| Crystal | Case | Method | Remark | ¹⁷O quadrupolar coupling constant C_Q [MHz] |
|---|---|---|---|---|
| amorphous In-Zn-O with In:Zn = 1:5 | O atom (bonded to 4 Zn; 3.36 Å from the defect) at an O vacancy with one H 2.2 Å away (charge -1; as H on metal; the missing O was bonded to 4 Zn; the metals nearest to the vacant site are Zn at 1.6 Å, Zn at 1.6 Å, Zn at 1.9 Å, Zn at 2.3 Å and Zn at 3.4 Å) | HSE06 on r2SCAN geometries | such values missed their lab check; a learned potential made the glass; it may ionize in a larger cell; metals trap two of the electrons, and in HSE06 such forms are almost never as stable as charge +1 | -1.68 |
| amorphous In-Zn oxide (In:Zn = 1:1) | O atom (bonded to 3 In and 1 Zn; 2.61 Å from the defect) at an O vacancy (charge +2; the missing O was bonded to 4 In; nearest metals In at 2.6 Å, In at 2.7 Å, In at 2.7 Å, In at 2.8 Å and Zn at 3.4 Å) | LAK on r2SCAN geometries | such values missed their lab check; a learned potential made the glass; includes a lasting rearrangement of the glass | -2.57 |